First-principles data

According to r2SCAN, AgTi₂ZrC [No. 123] has an electrons per atom (filled shells, C 2p) of 3.4 and a band centre from the Fermi level (filled shells, C 2p) of -3.44 eV.
According to r2SCAN, Ag₅SiO₄ [No. 58] has a mean Bader basin volume (Ag) of 17.6 Å³, a mean Bader basin volume (Si) of 2.8 Å³ and a mean Bader basin volume (O) of 12.7 Å³.
According to r2SCAN, TaRhGa [P63/mmc] has a states at the Fermi level per eV per atom of its element (Ta 5d) of 0.73, a states at the Fermi level per eV per atom of its element (Rh 4d) of 0.44, a states at the Fermi level per eV per atom of its element (Ga 4s) of 0.065 and a states at the Fermi level per eV per atom of its element (Ga 4p) of 0.34.
According to r2SCAN, Mg₅YLa₆ [No. 65] has an energy of formation of -0.1 eV/atom.